Q: What does HSE06 on r2SCAN geometries give for a Ga atom (bonded to 4 O at 1.85 to 1.91 Å) in amorphous oxide with a metal composition of In:Ga:Zn = 5:1:3 (pristine structure from quench run 2) (remark: such values missed their lab check; a learned potential made the glass)?
A: The gallium-71 quadrupolar coupling C_Q is -12.5 MHz.

Task: estimate the LAK on r2SCAN geometries result for a Ga atom (bonded to 5 O; 3.67 Å from the defect) at interstitial H (charge -1; as H on metal; nearest metals Zn at 1.6 Å, Ga at 2.0 Å, Zn at 2.2 Å, Zn at 2.8 Å and Ga at 2.9 Å) in a-InGaZnO₄ (cooling rate 3 K/ps) (remark: such values missed their lab check; a learned potential made the glass; usually not the lowest form at this charge).
Answer: gallium-71 quadrupolar coupling C_Q 28.2 MHz

Q: What does r2SCAN give for a Ga atom (bonded to 4 O; to 5 O without the defect; 3.86 Å from the defect) at an O vacancy holding one H (charge +1; as H on metal; the missing O was bonded to 3 Ga; nearest metals Ga at 1.7 Å, Ga at 1.9 Å, Ga at 2.1 Å, Ga at 3.3 Å and Ga at 3.4 Å) in amorphous-phase Ga₂O₃ (remark: such values missed their lab check; a learned potential made the glass)?
A: The gallium-71 quadrupolar coupling C_Q is -27.2 MHz and the EFG asymmetry parameter η is 0.46.

Task: estimate the LAK on r2SCAN geometries result for a Ga atom (bonded to 5 O; 3.36 Å from the defect) at an O vacancy (charge 0; the missing O was bonded to 2 In and 2 Zn; nearest metals Zn at 1.6 Å, Zn at 1.7 Å, In at 1.9 Å, In at 2.6 Å and Ga at 3.4 Å) in amorphous oxide with a metal composition of In:Ga:Zn = 2:1:2 (remark: such values missed their lab check; a learned potential made the glass).
Answer: gallium-71 quadrupolar coupling C_Q -13.2 MHz

Task: estimate the LAK on r2SCAN geometries result for a Ga atom (bonded to 5 O; 3.87 Å from the defect) at interstitial H (charge -1; as H on metal; nearest metals Zn at 1.6 Å, In at 1.9 Å, In at 3.0 Å, Zn at 3.3 Å and Zn at 3.3 Å) in amorphous In-Ga-Zn oxide (In:Ga:Zn = 2:2:1) (remark: such values missed their lab check; a learned potential made the glass; usually not the lowest form at this charge; includes a lasting rearrangement of the glass).
Answer: gallium-71 quadrupolar coupling C_Q 27.3 MHz